Computed values

crystal, space group, case, experiment, method, computed E_g (direct) [eV]
Sr3PbTe4, P4/mmm, "(110) surface, 6.6 Å film", -, r2SCAN+rVV10, 2.163
Sr2CaP4, Fdd2, -, -, HSE06, 1.685
LiSnBr3, P2_1/m, "(010) face, thickness t = 8.6 Å", -, MS2, 3.358
BeZn2STe2, P6_3mc, "(10-10) face, thickness t = 6.9 Å", -, HSE06, 2.399
Zn5Se3Te2, R3m, -, -, HSE06, 1.381
Mg2Si, Pnma, "(001) face, thickness t = 4.0 Å", "bulk Mg2Si (antifluorite, Fm-3m): smallest direct gap = 2.27 eV (E0 transition at k = 0, tentative assignment, electroreflectance)", HISS, 0.407
Rb2TeCl6, I4/m, "(101) face, thickness t = 5.9 Å", -, WC, 3.088
YHBrI, R3m, -, -, HSEsol, 4.258